First-principles data

With PET-MAD-S 1.6 (machine-learned potential), we obtain for wurtzite MgTe (P63mc) (+2.4% biaxial strain in the (0001) plane, other dimensions held) a strain-induced change in total energy of 9.583 meV atom⁻¹ and a ⟨σ<sub>∥</sub>⟩ (tension positive) of 1.813 GPa.
With EAM (force field), we obtain for FeCoPtNi (Pmmm) (-2.4% biaxial strain in the (010) plane) a strain-induced change in total energy of 6.385 meV atom⁻¹ and a ⟨σ<sub>∥</sub>⟩ (tension positive) of -3.946 GPa.
With GFN1-xTB (tight binding), we obtain for beta-gallium(III) oxide (C2/m) (ε_[010] = +2%, uniaxial) a strain-induced change in total energy of 1.970 meV atom⁻¹ and an axial stress under uniaxial loading (tensile positive) of 2.823 GPa.
Calculations on SrPt<sub>2</sub>As<sub>2</sub> (P4/nmm) (+1.5% isotropic strain within the (001) plane) with MACE-MPA-0 (machine-learned potential) yield a strain-induced change in total energy of 2.599 meV atom⁻¹ and a ⟨σ<sub>∥</sub>⟩ (tension positive) of 1.343 GPa.
With PBEsol, we obtain for cubic cesium lead trifluoride (Pm-3m) (ε_[001] = -0.5%, uniaxial) a strain-induced change in total energy of 0.187 meV atom⁻¹ and an axial stress under uniaxial loading (tensile positive) of -0.449 GPa.
With PET-OMat-S (machine-learned potential), we obtain for Ag<sub>4</sub>CuInSn<sub>2</sub> (Pm) (-2% isotropic strain within the (010) plane) a strain-induced change in total energy of 2.971 meV atom⁻¹ and a ⟨σ<sub>∥</sub>⟩ (tension positive) of -1.195 GPa.
With PBEsol, we obtain for Ag6GaSn (Pmm2) (+1.5% biaxial strain in the (001) plane) (remark: doubtful) a strain-induced change in total energy of 3.262 meV atom⁻¹.
With PET-OMat-S (machine-learned potential), we obtain for IrNi7Si8 (Cm) (+3% biaxial strain in the (001) plane) a strain-induced change in total energy of 17.36 meV atom⁻¹ and a ⟨σ<sub>∥</sub>⟩ (tension positive) of 7.019 GPa.
Calculations on ordered In<sub>0.6</sub>Ga<sub>0.4</sub>Sb (R3m) (under biaxial strain of -3% in the (0001) plane, other dimensions fixed) with MACE-MPA-0 (machine-learned potential) yield a strain-induced change in total energy of 21.16 meV atom⁻¹ and a ⟨σ<sub>∥</sub>⟩ (tension positive) of -3.553 GPa.
With PBE, we obtain for Zn5S3Se2 (R3m) (-1.5% biaxial strain in the (10-10) plane) a strain-induced change in total energy of 3.568 meV atom⁻¹ and a ⟨σ<sub>∥</sub>⟩ (tension positive) of -1.662 GPa.
Calculations on ordered Ba<sub>0.5</sub>Ca<sub>0.5</sub>Sb<sub>2</sub>O<sub>6</sub> (P-31m) (+1.6% isotropic strain within the (0001) plane) with PBE yield a strain-induced change in total energy of 5.821 meV atom⁻¹ and a ⟨σ<sub>∥</sub>⟩ (tension positive) of 3.679 GPa.
Calculations on ordered TiTa<sub>1.5</sub>Nb<sub>1.5</sub>C<sub>2</sub> (P3m1) (ε = -1.5% along [0001], all other strain components zero) with PET-OMat-S (machine-learned potential) yield a strain-induced change in total energy of 3.835 meV atom⁻¹ and an axial stress under uniaxial loading (tensile positive) of -6.025 GPa.
Calculations on AuCu3-type ScIn3 (Pm-3m) (-1.5% biaxial strain in the (111) plane, other dimensions held) with PBEsol yield a strain-induced change in total energy of 5.161 meV atom⁻¹ and a ⟨σ<sub>∥</sub>⟩ (tension positive) of -2.484 GPa.
With MACE-MPA-0 (machine-learned potential), we obtain for BaFe2P2I2 (Immm) (-0.5% uniaxial strain along [100]) (remark: doubtful: it relaxed to a cell whose proportions differ from the given one's by over 8%) a strain-induced change in total energy of 0.106 meV atom⁻¹ and an axial stress under uniaxial loading (tensile positive) of -0.243 GPa.
With MACE-MPA-0 (machine-learned potential), we obtain for Ce<sub>2</sub>Pt<sub>2</sub>CdPb (Cm) (under biaxial strain of +4.5% in the (001) plane, other dimensions fixed) a strain-induced change in total energy of 39.80 meV atom⁻¹ and a ⟨σ<sub>∥</sub>⟩ (tension positive) of 4.971 GPa.
With PBEsol, we obtain for ordered Sn<sub>1.5</sub>Ge<sub>1.5</sub>N<sub>4</sub> (P-6) (under biaxial strain of -3% in the (0001) plane, other dimensions fixed) a strain-induced change in total energy of 19.61 meV atom⁻¹ and a ⟨σ<sub>∥</sub>⟩ (tension positive) of -7.663 GPa.
With r²SCAN, we obtain for BTO (Amm2) (-1.2% isotropic strain within the (100) plane) a strain-induced change in total energy of 2.404 meV atom⁻¹ and a ⟨σ<sub>∥</sub>⟩ (tension positive) of -2.146 GPa.
Calculations on Sr<sub>2</sub>TiNbO<sub>6</sub> (P4/mmm) (+3% isotropic strain within the (001) plane) with PET-OMat-S (machine-learned potential) yield a strain-induced change in total energy of 24.00 meV atom⁻¹ and a ⟨σ<sub>∥</sub>⟩ (tension positive) of 9.316 GPa.
Calculations on SnGeO2 (P4/nmm) (+1.6% biaxial strain in the (001) plane, other dimensions held) with LDA yield a strain-induced change in total energy of 5.222 meV atom⁻¹ and a ⟨σ<sub>∥</sub>⟩ (tension positive) of 3.636 GPa.
With PET-OMAD-S (machine-learned potential), we obtain for HfZr<sub>3</sub>C<sub>3</sub>N (R3m) (+2.4% isotropic strain within the (0001) plane) a strain-induced change in total energy of 18.97 meV atom⁻¹ and a ⟨σ<sub>∥</sub>⟩ (tension positive) of 10.06 GPa.
With PBEsol, we obtain for ordered Ba<sub>0.5</sub>Sr<sub>0.5</sub>HfO<sub>3</sub> (P4/mmm) (+1% isotropic strain within the (100) plane) a strain-induced change in total energy of 3.176 meV atom⁻¹ and a ⟨σ<sub>∥</sub>⟩ (tension positive) of 3.803 GPa.
With SevenNet-0+D3(BJ) (machine-learned potential), we obtain for ordered Hf<sub>0.25</sub>Ti<sub>0.75</sub>O<sub>2</sub> (P-4m2) (under biaxial strain of +1% in the (100) plane, other dimensions fixed) a strain-induced change in total energy of 2.958 meV atom⁻¹ and a ⟨σ<sub>∥</sub>⟩ (tension positive) of 3.792 GPa.
Calculations on AuZn<sub>2</sub> (I4/mmm) (ε_[110] = +2.25%, uniaxial) with PBEsol (remark: doubtful) yield a strain-induced change in total energy of 2.493 meV atom⁻¹.
With GFN1-xTB (tight binding), we obtain for Ga<sub>4</sub>Al<sub>2</sub>P<sub>3</sub>As<sub>3</sub> (Cm) (ε = +3% along [010], all other strain components zero) a strain-induced change in total energy of 6.730 meV atom⁻¹ and an axial stress under uniaxial loading (tensile positive) of 3.105 GPa.